First-principles data

| compound | case | functional | remark | intensity-weighted mean harmonic frequency [1/cm] | harmonic wavenumber ν̃ of the deuterated analogue (D instead of H) [1/cm] |
|---|---|---|---|---|---|
| low-cristobalite SiO2(101) (single-silanol coverage: 4.9 nm⁻²) | band of the antisymmetric Si-C stretch of CH3 bonded to Si (mixed with the motion of the slab's own bonds; rock of CH3 bonded to Si; 2 modes per cell) at the reacting site before the step O-SiMe3* + SiCl4 → O-SiCl3* + SiMe3Cl (earlier: SiMe3(NMe2) binds at O-H and loses NMe2 as HNMe2), 1.6 nm² supercell | r2SCAN+rVV10 | such values missed their lab check in r2SCAN+rVV10; less sure, as it couples to atoms that were held | 690 | 589 |